Simulation summary

According to LDA, CaRhBr6 in R-3, no. 148 has a density of states within about 0.2 eV of the Fermi level of 0.774 states/eV per atom.

According to GGA-PBEsol, Cr2BiTe6 in P-31m, no. 162 (ferromagnetic (11-20) sheets with alternating magnetization) has a volume of 27 Å³/atom.

At the GGA-PBEsol level, Ta2MoO8 in Cmm2, no. 35 ((100) in-plane biaxial strain of +0.8%) shows a calculated smallest direct gap of 1.579 eV.

According to r²SCAN, Pd2NiSi2 in P3m1, no. 156 has a density of states within about 0.2 eV of the Fermi level of 0.608 states/eV per atom.

According to GGA-PBEsol, CdAu5P in P4/mmm, no. 123 has a lowest optical phonon at the zone centre (negative if imaginary) of 49.05 cm⁻¹.

At the PBEsol+SOC level, Co2Pt2PdNi in P4mm (+1.5% biaxial strain in the (001) plane, other dimensions held) shows a density of states within about 0.2 eV of the Fermi level of 1.199 states/eV per atom, a largest spin moment on one atom of 1.916 μB and a largest orbital moment on one atom, in size of 0.100 μB.

According to GGA-PBEsol, In3AlN3P in P3m1, no. 156 has a density of states within about 0.2 eV of the Fermi level of 0.095 states/eV per atom.

According to GGA-PBEsol, Ba2LiAg3In4 in P-4m2, no. 115 has a reflectance at 589 nm of 66.34 %, a refractive index at 589 nm of 1.544, an extinction coefficient at 589 nm of 3.446, a refractive index at 193 nm of 0.763 and an extinction coefficient at 193 nm of 1.563.

According to HSE, Mg3MoN4 in Pmn21 (+1.5% biaxial strain in the (010) plane, other dimensions held) has a mean distance to the nearest neighbour of 1.941 Å, a shortest distance from Mo to its first shell of neighbours of 1.839 Å and a longest distance from Mo to its first shell of neighbours of 1.866 Å.

At the PET-OMAD-S (machine-learned potential) level, ZnWSe4 in P2/c, no. 13 shows a formation energy of -0.2 eV/atom.

According to HSE, WOBr2I2 in P1 has a calculated band gap of 0.9 eV.

At the MACE-MPA-0 (machine-learned potential) level, Mn4C3O in R-3m, no. 166 shows a volume of 9 Å³/atom.

According to HSE, IrGe2 in Fm-3m, no. 225 has a formation energy of -0.3 eV/atom.

At the r²SCAN level, PtNi7 in P-6m2, no. 187 ((0001) in-plane biaxial strain of -2.4%) shows a density of states within about 0.2 eV of the Fermi level of 1.301 states/eV per atom, a spin polarisation near the Fermi level of -77.24 %, a largest spin moment on one atom of 0.792 μB, an energy relative to the unstrained cell of 17.37 meV/atom and a mean in-plane stress, positive in tension of -11.54 GPa.

According to rSCAN, NbPt6Sn in P4/mmm, no. 123 has a calculated band gap of 0.0 eV.

At the TM level, ZrSn3S5Te3 in P3m1 (remark: doubtful: it includes the strain energy of another functional's geometry) shows a formation energy of -0.6 eV/atom.